crystal	symmetry	case	method	remark	¹⁷⁷Hf Fermi contact hyperfine interaction [MHz]	dipolar ¹⁷⁷Hf hyperfine coupling constant T (A∥ = a_iso + 2T) [MHz]
monoclinic hafnium oxide	P21/c, no. 14	pair made of W substituting for Hf and a missing O atom, charge 0, spin 1, on the O site with 4 Hf at a mean 2.20 Å, about C1 symmetry, nucleus: Hf with 7 O at 2.04 to 2.27 Å, 3.33 Å from the atom with the most spin	DD-PBE0 on HSE06 geometries	hardly checked against measurements for such a metal; the isotropic part lacks core polarization	6.08	0.27